Calculated properties

NaLi2Ag3C6 (space group R32) was studied in PBEsol, where its relative permittivity ε_r (electronic contribution, averaged over directions) equals 4.334 and its polarization-averaged long-wavelength refractive index equals 2.082.
ordered In0.8Ga0.2P0.8Sb0.2 (space group Imm2) was studied in PBEsol, where its volume equals 25.9 A^3/atom.
half-Heusler HfRhAs was studied in LDA, where its enthalpy of formation equals -0.99 eV/atom.
Nb3Ru (space group Fm-3m) (P = 15 GPa) was studied in CHGNet 0.3.0 (machine-learned potential) (remark: without LO-TO splitting), where its top zone-centre optical mode equals 155 1/cm.